DFT results

compound, symmetry, method, ΔEf [eV per atom]
rhombohedral Ti6VIn, "R-3m, No. 166", r2SCAN, -0.10
triclinic C13H10N4O4, "P-1, No. 2", r2SCAN+rVV10, -0.06
orthorhombic Ba2MnSbSe5, "Cmc21, No. 36", r2SCAN+rVV10, -1.35
hexagonal LuNbN2, "P63/mmc, No. 194", r2SCAN, -1.74
monoclinic LaGeS3, "P21/c, No. 14", r2SCAN, -1.46
orthorhombic Sr2Zn2In, "Cmmm, No. 65", r2SCAN, -0.35
Sr2YCu2FeO7, Ima2, r2SCAN+U, -2.33
monoclinic C20H17O2P, "Cc, No. 9", r2SCAN+rVV10, -0.11
orthorhombic Sc4TaN5, "Immm, No. 71", r2SCAN, -2.03
RaPt2O6, P-31m, r2SCAN, -1.12
trigonal BaHgUBr6, "P-31c, No. 163", r2SCAN+rVV10, -1.62
tetragonal Cs2TcBr5Cl, "I4mm, No. 107", r2SCAN+rVV10, -1.44
monoclinic Na3(NO3)(SO4)·H2O, "P21/m, No. 11", r2SCAN+rVV10, -1.50
tetragonal ordered SnTe0.8Se0.2, "I4/mmm, No. 139", r2SCAN+rVV10, -0.30
monoclinic Ba2AuZnN, "P21/m, No. 11", r2SCAN+rVV10, -0.60
tetragonal NdNi9Si2, "I41/amd, No. 141", r2SCAN, -0.44
tetragonal SrGe3, "I4/mmm, No. 139", r2SCAN, -0.29
tetragonal Rh2MnSb, "I4/mmm, No. 139", r2SCAN, -0.50
orthorhombic CaPt5Sb2, "Immm, No. 71", r2SCAN, -0.49
hexagonal La5Sn3O, "P63/mcm, No. 193", r2SCAN, -1.39
Pd3ScO6, Cmmm, r2SCAN, -1.33
orthorhombic LiSrLa3FeO8, "Amm2, No. 38", r2SCAN+U, -3.08
monoclinic ScZn11Ga, "C2/m, No. 12", r2SCAN, -0.14
Pu2C3-type Lu2C3, -, r2SCAN, -0.37